| crystal | space group | case | method | remark | result | measured |
|---|---|---|---|---|---|---|
| monoclinic Bi1 Li2 Lu1 Te4(111) surface | P2/m, No. 10 | - | r²SCAN+rVV10 | - | surface formation energy 0.4 J m⁻² | - |
| rhombohedral Ir2 S3 Si3 | R-3, No. 148 | neutral Ir vacancy, Ir-rich regime | r2SCAN | - | defect formation energy 4.7 eV | - |
| monoclinic Na1 O3 Te1 | P2_1/c, No. 14 | - | r²SCAN+rVV10 | - | shear modulus 75 GPa; Young's modulus 187 GPa | - |
| Ba5Tl3O | P4/nmm | (110) surface | r2SCAN | - | workfunction 2.6 eV | - |
| tetragonal Pd21 Rh3 Y8 | P4/mmm, No. 123 | - | r2SCAN | - | ΔEf -0.8 eV atom⁻¹ | - |
| tetragonal ordered Rb0.5K0.5GaO2 | I-4, No. 82 | - | HSE06 | - | computed energy gap 4.8 eV | - |
| monoclinic Cu3 Rb3 S7 W2 | P2_1, No. 4 | neutral Cu vacancy | r2SCAN | - | M_tot(with vacancy) − M_tot(pristine) 0.86 Bohr magnetons | - |
| Cs2LuYSi2S8 | P21 | start: r²SCAN | G₀W₀@r²SCAN | - | minimum over k of Ec(k) − Ev(k) in r2SCAN-based G0W0 4.81 eV; Eg,dir − Eg (G0W0 on r2SCAN) 0.03 eV | - |
| orthorhombic Ba1 Ca2 O7 Ru2 | Cmc2_1, No. 36 | - | r²SCAN+rVV10 | the magnetic order is undecided | maximum local magnetic moment 1.09 Bohr magnetons; magnetisation μ0M 0.31 T; Fermi-level spin polarization magnitude 100 %; E(lowest non-FM order) − E(FM) 0.0 meV per magnetic atom | - |
| tetragonal Pt8 Ru1 | I4/mmm, No. 139 | - | r2SCAN | - | ΔEf 0.0 eV atom⁻¹ | - |
| Zn2SiO4 | I-42d | (110) surface, atoms: as cut | r²SCAN+rVV10 | - | ionisation energy I at the semilocal level 8.54 eV; electron affinity (semilocal DFT) 5.15 eV | - |
| orthorhombic Cr2 O12 W3 | Pbcn, No. 60 | - | r2SCAN | - | maximum local magnetic moment 2.34 Bohr magnetons; magnetisation μ0M 0.00 T; E(lowest non-FM order) − E(FM) -12 meV per magnetic atom | - |
| PbSi9O20 | I-4 | (101) surface | r2SCAN | may be polar | surface formation energy 1.6 J m⁻² | - |
| tetragonal F1 N1 V1 | P4/mmm, No. 123 | - | r2SCAN | - | mean atomic volume 10 Å3/atom | - |
| Cd2ZnTeSe2 | P3m1 | - | r²SCAN+rVV10 | - | B0 53 GPa | - |
| cubic Cu3PSe4 (copper selenophosphate) | P-43m, No. 215 | - | r²SCAN+rVV10 | - | mass density 5.52 g/cm3; energy relative to competing phases 35 meV/atom; atomisation energy per atom 3.50 eV atom⁻¹; Fermi-level density of states 0.24 per eV per atom | - |
| orthorhombic Au3 Cu1 Pa2 | Pmm2, No. 25 | - | r2SCAN | - | mean atomic volume 20 Å3/atom | - |
| langasite-type La3Zn3Ge2SbO14(20-21) surface | - | - | r2SCAN | may be polar | surface formation energy 1.1 J m⁻² | - |
| cubic F6 Hf1 Sr1 | Fm-3m, No. 225 | - | HSEsol | - | net magnetic moment μ 0.0 Bohr magnetons per atom | - |
| rhombohedral Al2 Br2 Se8 Ti3(02-21) surface | R-3m, No. 166 | - | r²SCAN+rVV10 | - | surface formation energy 0.2 J m⁻² | - |
| B2 YAg | - | - | r2SCAN | - | net magnetic moment μ 0.0 Bohr magnetons per atom | - |
| hexagonal Nb (niobium) | P6/mmm, No. 191 | - | r2SCAN | - | shear modulus 37 GPa; Young's modulus 104 GPa | Nb (Im-3m): shear modulus 37 GPa, Young's modulus 110 GPa (polycrystal, 293 K, cast niobium) |
| triclinic At1 Br5 Cl18 I9 Sb3 | P1, No. 1 | - | HSE06 | - | computed energy gap 1.5 eV | - |
| orthorhombic Cd1 Hf1(061) surface | Cmcm, No. 63 | - | PBEsol | - | workfunction 3.9 eV | - |
| monoclinic Co1 Fe1 Si2(100) surface | P2_1, No. 4 | - | RPBE | - | ΔE_ads of undissociated H2 at the RPBE level -0.51 eV | - |
| trigonal I2 Sb1 V1 | P-3m1, No. 164 | - | r²SCAN+rVV10 | - | mean atomic volume 33 Å3/atom | - |
| Rb2Ba4Sr2Ti7O20Cl2 | Fmm2 | - | r²SCAN+rVV10 | - | net magnetic moment μ 0.0 Bohr magnetons per atom | - |
| hexagonal C1 In1 Ta2 | P6_3/mmc, No. 194 | - | r2SCAN | - | ΔEf -0.5 eV atom⁻¹ | - |
| rhombohedral Sb9 Te1(0001) surface | R-3m, No. 166 | - | r²SCAN+D4 | - | surface formation energy 0.2 J m⁻² | - |
| monoclinic La2 O4 | C2/m, No. 12 | - | G₀W₀@r²SCAN (with r²SCAN's spin-orbit coupling added) | - | computed difference between the direct and fundamental band gaps (G0W0+SOC) 0.14 eV | - |
| SrMnGe | P4/nmm | - | r²SCAN+rVV10 | - | mass density 5.02 g/cm3; energy relative to competing phases -62 meV/atom; atomisation energy per atom 3.74 eV atom⁻¹ | - |
| monoclinic Ag2 Ge1 Hg1 S1 Se3 | Cm, No. 8 | - | HSE06 | - | computed energy gap 0.8 eV | - |